First-principles data

RbRuAsO6 (space group P312), 99Ru Mössbauer spectrum by DFT (r2SCAN) => isomer shift at Ru nuclei with respect to a metallic Ru absorber 0.29 mm/s, Ru quadrupole interaction eQV_zz -3.15 mm/s, principal EFG component Vzz at the Ru site -40.6 ×10²¹ V/m², EFG asymmetry parameter η at the Ru site 0.00
SrCaRu2O6 (space group Pmc21), 99Ru Mössbauer spectrum by DFT (r2SCAN) => isomer shift at Ru nuclei with respect to a metallic Ru absorber -0.32 mm/s, Ru quadrupole interaction eQV_zz -0.08 mm/s, principal EFG component Vzz at the Ru site -1.05 ×10²¹ V/m², EFG asymmetry parameter η at the Ru site 0.49
orthorhombic Fe5 Ir6 Ru1 (space group No. 71), 99Ru nuclear gamma resonance (NGR) spectrum by DFT (r2SCAN) => isomer shift at Ru nuclei with respect to a metallic Ru absorber -0.06 mm/s, Ru quadrupole interaction eQV_zz 0.18 mm/s, principal EFG component Vzz at the Ru site 2.29 ×10²¹ V/m², EFG asymmetry parameter η at the Ru site 0.71
hexagonal Pd1 Ru2 Sc3 Sn3 (space group No. 189), 99Ru nuclear gamma resonance (NGR) spectrum by DFT (r2SCAN) => isomer shift at Ru nuclei with respect to a metallic Ru absorber -0.31 mm/s, Ru quadrupole interaction eQV_zz 0.83 mm/s, principal EFG component Vzz at the Ru site 10.7 ×10²¹ V/m², EFG asymmetry parameter η at the Ru site 0.00
monoclinic C1 Ga2 Ru2 Y2 (space group No. 12), 99Ru nuclear gamma resonance (NGR) spectrum by DFT (r2SCAN) => isomer shift at Ru nuclei with respect to a metallic Ru absorber -0.13 mm/s, Ru quadrupole interaction eQV_zz -0.05 mm/s, principal EFG component Vzz at the Ru site -0.65 ×10²¹ V/m², EFG asymmetry parameter η at the Ru site 0.53
orthorhombic Ru2 Y3 Zn9 (space group No. 71), 99Ru nuclear gamma resonance (NGR) spectrum by DFT (r2SCAN) => isomer shift at Ru nuclei with respect to a metallic Ru absorber -0.38 mm/s, Ru quadrupole interaction eQV_zz -0.16 mm/s, principal EFG component Vzz at the Ru site -2.04 ×10²¹ V/m², EFG asymmetry parameter η at the Ru site 0.12
tetragonal Ru1 Zr2 (space group No. 123), 99Ru nuclear gamma resonance (NGR) spectrum by DFT (r2SCAN) => isomer shift at Ru nuclei with respect to a metallic Ru absorber -0.04 mm/s, Ru quadrupole interaction eQV_zz -0.04 mm/s, principal EFG component Vzz at the Ru site -0.56 ×10²¹ V/m², EFG asymmetry parameter η at the Ru site 0.00
orthorhombic B1 Ru1 (space group No. 71), 99Ru nuclear gamma resonance (NGR) spectrum by DFT (r2SCAN) => isomer shift at Ru nuclei with respect to a metallic Ru absorber -0.29 mm/s, Ru quadrupole interaction eQV_zz 0.51 mm/s, principal EFG component Vzz at the Ru site 6.59 ×10²¹ V/m², EFG asymmetry parameter η at the Ru site 0.37
tetragonal Ru1 Sr1 Y2 (space group No. 123), 99Ru nuclear gamma resonance (NGR) spectrum by DFT (r2SCAN) => isomer shift at Ru nuclei with respect to a metallic Ru absorber -0.02 mm/s, Ru quadrupole interaction eQV_zz 0.28 mm/s, principal EFG component Vzz at the Ru site 3.64 ×10²¹ V/m², EFG asymmetry parameter η at the Ru site 0.00
monoclinic Co1 O4 Ru1 (space group No. 14), 99Ru nuclear gamma resonance (NGR) spectrum by DFT (r2SCAN) => isomer shift at Ru nuclei with respect to a metallic Ru absorber 0.05 mm/s, Ru quadrupole interaction eQV_zz -0.41 mm/s, principal EFG component Vzz at the Ru site -5.35 ×10²¹ V/m², EFG asymmetry parameter η at the Ru site 0.29
HfRu2Al10 (space group Cmcm), 99Ru Mössbauer spectrum by DFT (r2SCAN) => isomer shift at Ru nuclei with respect to a metallic Ru absorber -0.32 mm/s, Ru quadrupole interaction eQV_zz 0.17 mm/s, principal EFG component Vzz at the Ru site 2.14 ×10²¹ V/m², EFG asymmetry parameter η at the Ru site 0.49
monoclinic Co1 F5 Ru1 (space group No. 15), 99Ru nuclear gamma resonance (NGR) spectrum by DFT (r2SCAN) => isomer shift at Ru nuclei with respect to a metallic Ru absorber -0.79 mm/s, Ru quadrupole interaction eQV_zz -1.45 mm/s, principal EFG component Vzz at the Ru site -18.7 ×10²¹ V/m², EFG asymmetry parameter η at the Ru site 0.33
ScRuPdAl (space group Pmmm), 99Ru Mössbauer spectrum by DFT (r2SCAN) => isomer shift at Ru nuclei with respect to a metallic Ru absorber -0.40 mm/s, Ru quadrupole interaction eQV_zz 0.59 mm/s, principal EFG component Vzz at the Ru site 7.59 ×10²¹ V/m², EFG asymmetry parameter η at the Ru site 0.27
monoclinic Ga4 Ru2 Zr3 (space group No. 12), 99Ru nuclear gamma resonance (NGR) spectrum by DFT (r2SCAN) => isomer shift at Ru nuclei with respect to a metallic Ru absorber -0.32 mm/s, Ru quadrupole interaction eQV_zz 0.47 mm/s, principal EFG component Vzz at the Ru site 6.09 ×10²¹ V/m², EFG asymmetry parameter η at the Ru site 0.78
tetragonal Al3 Co1 Ru2 (space group No. 123), 99Ru nuclear gamma resonance (NGR) spectrum by DFT (r2SCAN) => isomer shift at Ru nuclei with respect to a metallic Ru absorber -0.37 mm/s, Ru quadrupole interaction eQV_zz -0.06 mm/s, principal EFG component Vzz at the Ru site -0.72 ×10²¹ V/m², EFG asymmetry parameter η at the Ru site 0.70
orthorhombic Ru1 S8 Ta3 (space group No. 44), 99Ru nuclear gamma resonance (NGR) spectrum by r²SCAN+rVV10 => isomer shift at Ru nuclei with respect to a metallic Ru absorber -0.45 mm/s, Ru quadrupole interaction eQV_zz -0.21 mm/s, principal EFG component Vzz at the Ru site -2.68 ×10²¹ V/m², EFG asymmetry parameter η at the Ru site 0.56
triclinic Ba3 Bi2 O9 Ru1 (space group No. 2), 99Ru nuclear gamma resonance (NGR) spectrum by DFT (r2SCAN) => isomer shift at Ru nuclei with respect to a metallic Ru absorber -0.02 mm/s, Ru quadrupole interaction eQV_zz 0.13 mm/s, principal EFG component Vzz at the Ru site 1.72 ×10²¹ V/m², EFG asymmetry parameter η at the Ru site 0.17
monoclinic Fe1 Ru1 Sb6 (space group No. 12), 99Ru nuclear gamma resonance (NGR) spectrum by r²SCAN+rVV10 => isomer shift at Ru nuclei with respect to a metallic Ru absorber -0.45 mm/s, Ru quadrupole interaction eQV_zz -0.12 mm/s, principal EFG component Vzz at the Ru site -1.54 ×10²¹ V/m², EFG asymmetry parameter η at the Ru site 0.79
cubic Ru2 Si1 Zn1 (space group No. 225), 99Ru nuclear gamma resonance (NGR) spectrum by DFT (r2SCAN) => isomer shift at Ru nuclei with respect to a metallic Ru absorber -0.49 mm/s, Ru quadrupole interaction eQV_zz 0.00 mm/s
tetragonal Ca2 Ni3 P4 Ru1 (space group No. 115), 99Ru nuclear gamma resonance (NGR) spectrum by DFT (r2SCAN) => isomer shift at Ru nuclei with respect to a metallic Ru absorber -0.37 mm/s, Ru quadrupole interaction eQV_zz -0.26 mm/s, principal EFG component Vzz at the Ru site -3.41 ×10²¹ V/m², EFG asymmetry parameter η at the Ru site 0.00